r2SCAN+rVV10 on rescaled rev-vdW-DF2 geometries predicts that one iodine atom incorporated on the ruthenium sublattice of RuAl at 1.3 Å below the aluminum-terminated (100) face (remark: the same calculation in rev-vdW-DF2 missed its lab check on pure metals; metastable, as the impurity lies over 1 eV lower away from the site) has a formation energy of substitutional I on the Ru site relative to HI(g) − 1/2 H2(g) and Ru(s) of 5.27 eV and a segregation energy relative to the equivalent site 4.3 Å below the surface (negative if this site is favored) of 1.19 eV.
rev-vdW-DF2 predicts that one silver atom incorporated on the tantalum sublattice of Al3Ta at 1.3 Å below the aluminum-terminated (110) face (Ag moves off-site on relaxation) (remark: this method missed its lab check on pure metals) has a substitutional energy of Ag at the Ta site (μ_Ag and μ_Ta from the pure solids) of 1.17 eV and a segregation energy relative to the equivalent site 4.0 Å below the surface (negative if this site is favored) of -0.41 eV.
r2SCAN+rVV10 on rescaled rev-vdW-DF2 geometries gives Ge_Sc in ScSi(010) (Sc-terminated, top-plane site) (axes c < a < b) (remark: the same calculation in rev-vdW-DF2 missed its lab check on pure metals; run without spin, though it may be magnetic) a substitutional energy of Ge at the Sc site (μ_Ge and μ_Sc from the pure solids) of 2.30 eV.
RPBE on rescaled rev-vdW-DF2 geometries gives Rh in place of one Mo atom 4.4 Å below the Mo(110) surface (remark: the same calculation in rev-vdW-DF2 missed its lab check on pure metals) a substitutional energy of Rh at the Mo site (μ_Rh and μ_Mo from the pure solids) of 0.53 eV.
BEEF-vdW on rescaled rev-vdW-DF2 geometries predicts that one Pt atom replacing one Si atom 0.4 Å under the Si-terminated (10-12) face of NbSi2 (remark: the same calculation in rev-vdW-DF2 missed its lab check on pure metals) has a substitutional energy of Pt at the Si site (μ_Pt and μ_Si from the pure solids) of 0.30 eV and a segregation energy relative to the equivalent site 4.1 Å below the surface (negative if this site is favored) of -0.92 eV.
BEEF-vdW on rescaled rev-vdW-DF2 geometries predicts that Ru in place of one N atom 4.8 Å below the N-terminated ε-TaN(10-11) surface (Ru relaxes off the site) (remark: the same calculation in rev-vdW-DF2 missed its lab check on pure metals) has a substitution energy (Ru taken from solid Ru, N returned to gaseous NH3 minus 3/2 H2) of 6.56 eV.
RPBE on rescaled rev-vdW-DF2 geometries gives one Ge atom filling a single Co vacancy 3.0 Å beneath the Co/Si-terminated (100) facet of CoSi (remark: the same calculation in rev-vdW-DF2 missed its lab check on pure metals; the clean slab may be magnetic; metastable, as a structure with a displaced host atom lies over 1 eV lower) a substitution energy ΔE_sub (Ge source: solid Ge, Co sink: bulk ferromagnetic Co) of 2.87 eV.
RPBE on rescaled rev-vdW-DF2 geometries predicts that one ruthenium atom incorporated on the zirconium sublattice of ZrSi2 at 1.1 Å below the silicon-terminated (021) face (axes c < a < b) (remark: the same calculation in rev-vdW-DF2 missed its lab check on pure metals) has a substitutional energy of Ru at the Zr site (μ_Ru and μ_Zr from the pure solids) of 1.13 eV and a segregation energy relative to the equivalent site 4.6 Å below the surface (negative if this site is favored) of -1.37 eV.
BEEF-vdW on rescaled rev-vdW-DF2 geometries predicts that one S atom filling a single Al vacancy 4.1 Å beneath the Al/Co-terminated (110) facet of CoAl (remark: the same calculation in rev-vdW-DF2 missed its lab check on pure metals) has a S_Al defect formation energy with chemical potentials from gas-phase H2S minus H2 for S and the elemental solid for Al of 2.63 eV.
BEEF-vdW on rescaled rev-vdW-DF2 geometries predicts that one Mg atom filling a single Al vacancy 4.4 Å beneath the Al/Ir-terminated (110) facet of IrAl (remark: the same calculation in rev-vdW-DF2 missed its lab check on pure metals) has a substitutional energy of Mg at the Al site (μ_Mg and μ_Al from the pure solids) of 0.77 eV.
RPBE on rescaled rev-vdW-DF2 geometries gives substitutional Sc at a site 2.2 Å below the Ir(111) surface (remark: the same calculation in rev-vdW-DF2 missed its lab check on pure metals) a substitutional energy of Sc at the Ir site (μ_Sc and μ_Ir from the pure solids) of -2.55 eV and a segregation energy relative to the equivalent site 4.4 Å below the surface (negative if this site is favored) of -0.64 eV.
rev-vdW-DF2 predicts that substitutional N at a site 1.8 Å below the Rh(100) surface (N moves off-site on relaxation) (remark: this method missed its lab check on pure metals) has a ΔE_sub (N from NH3(g) − 3/2 H2(g), Rh to Rh(s)) of 1.51 eV and a segregation energy relative to the equivalent site 3.7 Å below the surface (negative if this site is favored) of -2.08 eV.
rev-vdW-DF2 gives Ru_Si in NiSi(111) (Ni/Si-terminated, site depth 4.9 Å) (lattice parameters b < a < c) (remark: this method missed its lab check on pure metals) a substitutional energy of Ru at the Si site (μ_Ru and μ_Si from the pure solids) of 2.47 eV.
BEEF-vdW on rescaled rev-vdW-DF2 geometries predicts that Sn_Rh in RhAl(110) (Al/Rh-terminated, site depth 2.3 Å) (remark: the same calculation in rev-vdW-DF2 missed its lab check on pure metals; metastable, as a structure with a displaced host atom lies over 1 eV lower) has a Sn-for-Rh substitution energy vs. α-Sn(s) and Rh(s) of 3.50 eV and a segregation energy relative to the equivalent site 4.3 Å below the surface (negative if this site is favored) of -0.99 eV.
r2SCAN+rVV10 on rescaled rev-vdW-DF2 geometries predicts that In in place of one Ta atom 4.6 Å below the Ta(110) surface (remark: the same calculation in rev-vdW-DF2 missed its lab check on pure metals) has a ΔE_sub (In from InH3(g) − 3/2 H2(g), Ta to Ta(s)) of -2.08 eV.
r2SCAN+rVV10 on rescaled rev-vdW-DF2 geometries predicts that a single S-for-Rh substitution 0.8 Å deep in Si-terminated RhSi(011) (MnP prototype) (b < a < c setting, S relaxes off-site) (remark: the same calculation in rev-vdW-DF2 missed its lab check on pure metals) has a S_Rh defect formation energy with chemical potentials from gas-phase H2S minus H2 for S and the elemental solid for Rh of 1.47 eV and a segregation energy relative to the equivalent site 3.3 Å below the surface (negative if this site is favored) of -1.59 eV.
r2SCAN+rVV10 on rescaled rev-vdW-DF2 geometries predicts that one As atom filling a single Al vacancy 2.5 Å beneath the Al/Sc-terminated (111) facet of Al3Sc (remark: the same calculation in rev-vdW-DF2 missed its lab check on pure metals) has a ΔE_sub (As from AsH3(g) − 3/2 H2(g), Al to Al(s)) of -0.96 eV and a segregation energy relative to the equivalent site 4.9 Å below the surface (negative if this site is favored) of -0.30 eV.
BEEF-vdW on rescaled rev-vdW-DF2 geometries predicts that Ge in place of one Si atom 3.1 Å below the Ni-terminated δ-Ni2Si(100) surface (axes b < a < c) (remark: the same calculation in rev-vdW-DF2 missed its lab check on pure metals; the clean slab may be magnetic) has a substitutional energy of Ge at the Si site (μ_Ge and μ_Si from the pure solids) of 0.79 eV.
rev-vdW-DF2 predicts that Al(111) with one top-layer Al atom replaced by In (remark: this method missed its lab check on pure metals) has a ΔE_sub (In from InH3(g) − 3/2 H2(g), Al to Al(s)) of -2.16 eV and a segregation energy relative to the equivalent site 4.7 Å below the surface (negative if this site is favored) of -0.75 eV.
rev-vdW-DF2 predicts that B in place of one Ru atom 4.2 Å below the Ru(0001) surface (remark: this method missed its lab check on pure metals) has a ΔE_sub (B from BH3(g) − 3/2 H2(g), Ru to Ru(s)) of 0.97 eV.
rev-vdW-DF2 predicts that a single As-for-Al substitution in the surface plane of NiAl(110) with mixed Al/Ni termination (remark: this method missed its lab check on pure metals) has a ΔE_sub (As from AsH3(g) − 3/2 H2(g), Al to Al(s)) of -0.57 eV and a segregation energy relative to the equivalent site 4.2 Å below the surface (negative if this site is favored) of -1.45 eV.
r2SCAN+rVV10 on rescaled rev-vdW-DF2 geometries predicts that substitutional Ga at a site 4.4 Å below the W(110) surface (remark: the same calculation in rev-vdW-DF2 missed its lab check on pure metals) has a ΔE_sub (Ga from GaH3(g) − 3/2 H2(g), W to W(s)) of -0.82 eV.
r2SCAN+rVV10 on rescaled rev-vdW-DF2 geometries predicts that one platinum atom replacing aluminum in the uppermost plane of the aluminum-terminated (001) face of theta-CuAl2 (Pt moves off-site on relaxation) (remark: the same calculation in rev-vdW-DF2 missed its lab check on pure metals) has a substitutional energy of Pt at the Al site (μ_Pt and μ_Al from the pure solids) of -1.17 eV and a segregation energy relative to the equivalent site 4.7 Å below the surface (negative if this site is favored) of -0.08 eV.
BEEF-vdW on rescaled rev-vdW-DF2 geometries gives the Ge_Si defect in the first atomic layer of Si-terminated t-MoSi2(112) (remark: the same calculation in rev-vdW-DF2 missed its lab check on pure metals) a substitutional energy of Ge at the Si site (μ_Ge and μ_Si from the pure solids) of -0.21 eV and a segregation energy relative to the equivalent site 4.4 Å below the surface (negative if this site is favored) of -0.90 eV.
rev-vdW-DF2 gives one carbon atom incorporated on the molybdenum sublattice of Mo3Si at 0.6 Å below the silicon-terminated (110) face (C moves off-site on relaxation) (remark: this method missed its lab check on pure metals) a substitution energy E_subst with CH4 gas minus 2 H2 as the C source and solid Mo as the Mo sink of 3.86 eV and a segregation energy relative to the equivalent site 4.1 Å below the surface (negative if this site is favored) of -0.18 eV.
DFT (r2SCAN) gives Au on Ta's site in amorphous TaN (mean over sites) (remark: not checked against measurements; a learned potential made the glass) a substitution energy relative to bulk Au and bulk Ta of 3.15 eV.
r2SCAN+rVV10 on rescaled rev-vdW-DF2 geometries gives one B atom replacing one Si atom 1.9 Å under the Si-terminated (011) face of PtSi (lattice parameters b < a < c) (remark: the same calculation in rev-vdW-DF2 missed its lab check on pure metals) a ΔE_sub (B from BH3(g) − 3/2 H2(g), Si to Si(s)) of 0.31 eV and a segregation energy relative to the equivalent site 5.1 Å below the surface (negative if this site is favored) of -0.09 eV.
RPBE on rescaled rev-vdW-DF2 geometries predicts that I in place of one Cu atom 3.6 Å below the Cu(100) surface (remark: the same calculation in rev-vdW-DF2 missed its lab check on pure metals) has a formation energy of substitutional I on the Cu site relative to HI(g) − 1/2 H2(g) and Cu(s) of 2.78 eV and a segregation energy relative to the equivalent site 5.4 Å below the surface (negative if this site is favored) of 0.10 eV.
DFT (r2SCAN) predicts that Rh at an Ru site in a-Ru50Zr50 (averaged over sites) (remark: not checked against measurements; a learned potential made the glass) has a substitution energy relative to bulk Rh and bulk Ru of -0.78 eV.
rev-vdW-DF2 predicts that one W atom replacing one Si atom 4.2 Å under the Si-terminated (10-12) face of TaSi2 (remark: this method missed its lab check on pure metals) has a substitutional energy of W at the Si site (μ_W and μ_Si from the pure solids) of 2.33 eV.
BEEF-vdW on rescaled rev-vdW-DF2 geometries gives one F atom replacing one Al atom 1.1 Å under the Al-terminated (110) face of Al3Ti (F moves off-site on relaxation) (remark: the same calculation in rev-vdW-DF2 missed its lab check on pure metals) a formation energy of substitutional F on the Al site relative to HF(g) − 1/2 H2(g) and Al(s) of 0.64 eV and a segregation energy relative to the equivalent site 4.0 Å below the surface (negative if this site is favored) of -1.10 eV.
DFT (r2SCAN) predicts that Re at an Ta site in a-Ta36Si14N50 (averaged over sites) (remark: not checked against measurements; a learned potential made the glass; only 1 site gave a value) has a substitution energy relative to bulk Re and bulk Ta of 1.12 eV.